Calculated properties

Al₂GaP₃ (space group Cmc2₁) was studied in GGA-PBEsol, where its mixing enthalpy with respect to P63mc GaP and P63mc AlP equals 2.231 meV per atom.